First-principles data

Li4CdN2 (C2/m), +2.4% biaxial strain parallel to (0001) by r²SCAN (remark: doubtful) -> mean electron mass 0.62 electron masses
PbTi3O7 (P2_1/m), [010] axis strained uniaxially by -1.5% by r²SCAN -> longest distance from Ti to its first shell of neighbours 2.297 Å, mean transverse strain 0.582 %
HgMoF6 (P6_3/mmc) by r²SCAN+rVV10 (remark: doubtful: it includes the strain energy of another functional's geometry) -> energy relative to the R-3 structure 1.94 meV/atom
Y6WS12 (R-3) by HSE06 -> calculated band gap 1.30 eV
BaNi4InO7 (F-43m), spins up-up-down-down by HSE06 -> calculated band gap 0.00 eV
Ag4Hg5Al (P4/mmm) by r²SCAN -> energy of formation 0.11 eV per atom
EuPd (Cmcm) by PBEsol -> net moment 3.46 μB per atom
Rb4CuAu3O8 (Cm), at a pressure of 1.5 GPa by PBEsol -> volume 19.7 Å³ per atom
Sc8Sn4TeSe3 (R-3m) by r²SCAN -> shear modulus (Hill average) 33.85 GPa, Young's modulus (Hill average) 86.97 GPa, elastic constant C11 99.26 GPa, elastic constant C12 44.90 GPa, elastic constant C13 52.29 GPa, elastic constant C33 110.8 GPa
IrGa2O6 (Pnnm) by MACE-MPA-0 (machine-learned potential) -> energy of formation -1.37 eV per atom
ZrNi8 (I4/mmm), antiferromagnetic order between adjacent (001) planes by r²SCAN -> density of states within about 0.4 eV of the Fermi level 1.317 states/eV per atom, largest spin moment on one atom 0.212 μB, energy relative to the ferromagnetic start 25.39 meV per Ni atom
ScCo2Al5 (I4/mmm) by N12 -> density of states within about 0.2 eV of the Fermi level 0.559 states/eV per atom
TaCu3 (Fm-3m) by PET-OMAD-S (machine-learned potential) -> lowest optical phonon at the zone centre (negative if imaginary) 153.2 cm⁻¹
Pd3Se2 (Cmcm) by PBEsol+DMFT -> largest lasting moment of a d shell in the paramagnet 0.051 μB, largest instantaneous moment of a d shell 0.826 μB, mass enhancement of the quasiparticles 1.083
InGaS3 (P6_1), at a pressure of 1.5 GPa by r²SCAN -> volume 22.9 Å³ per atom
CaMgO2 (Pmmn) by optB88-vdW -> mean electron mass 0.36 electron masses
YNi2TaO6 (R3), in the ScNi2TaO6 lattice by PBEsol -> elastic Debye temperature 417.3 K
Hg2Cd3S3Se2 (R3m) by r²SCAN -> volume 27.1 Å³ per atom
Mg2Sc2Pd3Pt9 (Cm), Cm ordering, 33% unlike pairs by optB88-vdW (remark: doubtful: it includes the strain energy of another functional's geometry) -> energy relative to the I4/mmm order 3.998 meV/atom
CaEu2Al6Ge6 (P-31m), -4.5% biaxial strain parallel to (0001) by optPBE-vdW -> net moment 0.93 μB per atom
Zr2Pt2Se5Te3 (Pm), -1.6% uniaxial strain along [100] by rev-vdW-DF2 -> volume 24.4 Å³ per atom
IrSbTe (P2_13), +2% biaxial strain parallel to (111) by r²SCANh -> calculated band gap 1.32 eV
MoCo4Pt (F-43m) by LDA -> density of states within about 0.2 eV of the Fermi level 1.466 states/eV per atom, spin polarisation near the Fermi level -52.25 %, shear modulus (Hill average) 143.1 GPa, Young's modulus (Hill average) 371.3 GPa, elastic constant C11 487.1 GPa, elastic constant C12 213.6 GPa
Ca4BiS2Cl (I4/mmm) by WC -> calculated band gap 1.08 eV
Co2PdSi2 (P3m1) by r²SCAN -> density of states within about 0.2 eV of the Fermi level 0.584 states/eV per atom, spin polarisation near the Fermi level -35.93 %, largest spin moment on one atom 2.143 μB
cubic SrVO3 (Pm-3m), +4.5% shear, axes [110] and [001] by LDA (remark: doubtful: the k-mesh, or the interpolation on it, may be too coarse) -> spin polarisation near the Fermi level 10.17 %, largest spin moment on one atom 0.276 μB
GeCl4 (I-42m), at 6 GPa by r²SCAN+D3(BJ) (remark: doubtful) -> hole mass (harmonic mean over directions) 1.485 m_e
C2N2S2Se (Pnma) by r²SCAN+D3(BJ)-ATM -> hole mass (harmonic mean over directions) 2.316 m_e
Ag2CuIn2 (I4mm) by vdW-DF-C09 (remark: doubtful: it includes the strain energy of another functional's geometry) -> energy of formation 0.08 eV per atom
VMoNi12In2 (I4/mmm) by PET-OMat-S (machine-learned potential) -> elastic constant C44 96.23 GPa, Poisson's ratio (Hill average) 0.307, longitudinal speed of sound in a polycrystal 5.588 km/s, transverse speed of sound in a polycrystal 2.947 km/s, elastic Debye temperature 425.9 K
CdPb4Se3Te2 (Cm), on the lattice of CdHg4Se3Te2 by HSE06 -> calculated band gap 0.85 eV
Ac2HfN2S2 (I4/mmm), [001] axis strained uniaxially by +1.5% by r²SCAN -> hole mass (harmonic mean over directions) 0.385 m_e, energy relative to the unstrained cell 1.914 meV/atom, uniaxial stress, positive in tension 2.073 GPa